Calculated properties

Ti4SiC2As (space group P-6m2) by mBEEF => density of states within about 0.4 eV of the Fermi level 0.444 states/eV per atom
Cu4CrFeSi2Se8 (space group Amm2) by HSE => net magnetic moment 0.50 μB/atom
ordered In0.6Al0.4P0.2As0.8(1 0 0) slab (space group Imm2), 6.2 Å thick layer by HSE => electron affinity 4.60 eV
Cu2HfSe3 (space group C2/m) by HSE => calculated smallest direct gap 1.552 eV
Mn3Fe4(0 0 1) slab (space group I4/mmm), 9.8 Å thick layer by r²SCAN+rVV10 => work function 3.68 eV
NaCaCoH6(1 1 0) slab (space group F-43m), 4.9 Å thick layer by TASK => ionization energy 4.51 eV
Ga7P2Sb5 (space group Cm), Sn_Ga center (site 1 of 7), 1 out of 21 by PET-OMat-S (machine-learned potential) => substitution energy 0.74 eV
Ba3Sc2TaO9 (space group P-3m1), V_Sc^0 center, 30-atom supercell by HSE => density of states within about 0.4 eV of the Fermi level 0.586 states/eV per atom
Ni3AgCu2Sn2 (space group P-4m2), Zn_Ag center, 1 out of 4 by GGA-PBEsol => density of states within about 0.4 eV of the Fermi level 0.503 states/eV per atom
YRuP (space group P-62m), Ni substituting for Ru, 1 in 9 by DFT-LDA => density of states within about 0.4 eV of the Fermi level 0.406 states/eV per atom
IrIn8O8 (space group I4/mmm), Ge_In center (site 2 of 2), 1 out of 16 by r²SCAN => substitution energy -0.37 eV
In3Al3As4Sb2 (space group Cm) by r²SCAN => lattice constant a 15.85 Å, lattice constant b 4.258 Å, lattice constant c 10.22 Å